{"compound": "Sc2BiAlO6", "space_group": "R3", "method": "GGA-PBE", "enthalpy of formation [eV/atom]": -2.7}
{"compound": "YSc2InN4", "space_group": "No. 1", "method": "PET-OMat-S (machine-learned potential)", "enthalpy of formation [eV/atom]": -1.3}
{"compound": "GePdNi2Si4", "space_group": "Pm", "method": "r2SCAN+rVV10", "remark": "doubtful: it includes the strain energy of another functional's geometry", "enthalpy of formation [eV/atom]": -0.1}
{"compound": "TaNbMo", "space_group": "P3m1", "method": "r2SCAN+rVV10", "enthalpy of formation [eV/atom]": -0.1}